DFT results

HSE06 hybrid DFT predicts that Pd on Ti's site in rutile TiO2 (space group P42/mnm) (charge +2, spin 1, about Cs symmetry, nucleus: O with 3 Ti at 1.91 to 2.10 Å, 2.7 Å from the atom with the most spin) (remark: a lower, rearranged state exists) has a net p spin on the atom (in its PAW sphere) of 0.060 electrons. HSE06 hybrid DFT gives La on Zr's site next to Y on Hf's site in HfZrO4 (space group Pc) (polar orthorhombic phase, Hf and Zr in alternate (001) planes, charge -1, spin 1/2, about C1 symmetry, nucleus: O with 1 O at 2.08 Å, 2 Hf at 2.19 to 2.34 Å and 2 Zr at 2.21 to 2.27 Å, 2.08 Å from the atom with the most spin) (remark: this charge is never the stable one) a net p spin on the atom (in its PAW sphere) of 0.340 electrons. HSE06 hybrid DFT gives a nearest-neighbor H$_{i}$–v$_{Al}$ pair in theta-Al$_2$O$_3$ (charge -1, spin 1/2, on the Al site with 4 O at a mean 1.77 Å, about Cs symmetry, nucleus: O with 4 Al at 1.80 to 2.02 Å, 2.61 Å from the atom with the most spin, mean of 2 alike) a net p spin on the atom (in its PAW sphere) of 0.026 electrons. HSE06 hybrid DFT gives Ca on Al's site next to Sc on Al's site in wurtzite AlN (space group P63mc) (charge 0, spin 1/2, about C1 symmetry, nucleus: N with 3 Al at 1.90 to 1.93 Å and 1 Ca at 2.23 Å, with the most spin) a net p spin on the atom (in its PAW sphere) of 0.493 electrons. HSE06 hybrid DFT predicts that a nearest-neighbor P$_{Si}$–P$_{Si}$ pair in tetragonal HfSiO$_4$ (space group I4$_1$/amd) (charge +1, spin 1/2, about C1 symmetry, nucleus: O with 1 P at 1.61 Å and 2 Hf at 2.23 to 2.28 Å, 1.61 Å from the atom with the most spin) (remark: this charge is never the stable one) has a net p spin on the atom (in its PAW sphere) of 0.014 electrons. HSE06 hybrid DFT gives a nearest-neighbor Zn$_{Ga}$–F$_{O}$ pair in monoclinic Ga$_2$O$_3$ (charge +1, spin 1/2, on the Ga site with 4 O at a mean 1.84 Å and the O site with 3 Ga at a mean 1.91 Å, about C1 symmetry, nucleus: O with 2 Ga at 1.90 to 2.03 Å and 1 Zn at 1.96 Å, with the most spin) a net p spin on the atom (in its PAW sphere) of 0.568 electrons. HSE06 hybrid DFT predicts that C on B's site next to interstitial H in BN (space group F-43m) (charge +1, spin 1/2, about C3v symmetry, nucleus: N with 4 B at 1.53 to 1.57 Å, 3.69 Å from the atom with the most spin, mean of 3 alike) has a net p spin on the atom (in its PAW sphere) of 0.005 electrons. HSE06 hybrid DFT gives Si on N's site next to Si on N's site in β-Si3N4 (space group P63/m) (charge -1, spin 1/2, on the N site with 3 Si at a mean 1.73 Å and the N site with 3 Si at a mean 1.73 Å, about C1 symmetry, nucleus: N with 3 Si at 1.69 to 1.77 Å, 1.77 Å from the atom with the most spin) (remark: this charge is never the stable one) a net p spin on the atom (in its PAW sphere) of 0.063 electrons. HSE06 hybrid DFT predicts that Co$_{Sn}$ in rutile SnO$_2$ (charge -1, spin 2, about D2h symmetry, nucleus: O with 1 Co at 2.01 Å and 2 Sn at 2.05 Å, 2.01 Å from the atom with the most spin, mean of 2 alike) has a net p spin on the atom (in its PAW sphere) of 0.101 electrons. HSE06 hybrid DFT gives a nearest-neighbor N$_{O}$–Mg$_{Zr}$ pair in baddeleyite (ZrO$_2$) (charge +2, spin 1/2, on the O site with 3 Zr at a mean 2.09 Å, about C1 symmetry, nucleus: O with 1 N at 1.36 Å and 2 Zr at 2.17 to 2.28 Å, 1.36 Å from the atom with the most spin) a net p spin on the atom (in its PAW sphere) of 0.090 electrons. HSE06 hybrid DFT gives a nearest-neighbor Na$_{i}$–Hf$_{Si}$ pair in low quartz (SiO$_2$) (charge 0, spin 1/2, about C1 symmetry, nucleus: O with 1 Si at 1.58 Å, 1 Hf at 2.01 Å and 1 Na at 2.12 Å, 2.01 Å from the atom with the most spin) (remark: this charge is never the stable one) a net p spin on the atom (in its PAW sphere) of 0.008 electrons. HSE06 hybrid DFT predicts that a nearest-neighbor N$_{O}$–N$_{O}$ pair in MgO (charge -1, spin 1/2, about D2h symmetry, nucleus: O with 6 Mg at 2.10 to 2.13 Å, 3.01 Å from the atom with the most spin, mean of 2 alike) has a net p spin on the atom (in its PAW sphere) of 0.016 electrons. HSE06 hybrid DFT gives a nearest-neighbor v$_{O}$–Y$_{Hf}$ pair in o-HfO$_2$ (space group Pca2$_1$) (charge +2, spin 1/2, on the O site with 3 Hf at a mean 2.10 Å, about C1 symmetry, nucleus: O with 3 Hf at 2.11 to 2.17 Å and 1 Y at 2.82 Å, 2.63 Å from the atom with the most spin) (remark: the electron may be partly the host's own) a net p spin on the atom (in its PAW sphere) of 0.028 electrons. HSE06 hybrid DFT predicts that Co$_{Ga}$ in monoclinic InGaZnO$_4$ (space group P2/m) (Ga and Zn ordered in rows, charge -1, spin 3/2, about Cs symmetry, nucleus: O with 1 Ga at 1.85 Å, 2 Zn at 1.95 to 2.19 Å and 1 Co at 2.02 Å, 2.02 Å from the atom with the most spin, mean of 2 alike) has a net p spin on the atom (in its PAW sphere) of 0.030 electrons.